DFT results

crystal & symmetry & functional & remark & result \\
\hline
monoclinic Pt$_{3}$Ni$_{4}$Sn & C2/m & optPBE-vdW & doubtful: it includes the strain energy of another functional's geometry & formation energy -0.13 eV/atom \\
orthorhombic Zr$_{2}$S$_{3}$Se & Fmm2 & HSE06+D3(BJ) & - & density of states within about 0.2 eV of the Fermi level 0.141 states/eV per atom \\
tetragonal Sc$_{2}$OsNi & P4/mmm & DFT (PBEsol) & - & volume 15.7 Å³/atom \\
MnFeF6 & R-3 & DFT (PBEsol) & not the ground state & formation energy -2.24 eV/atom \\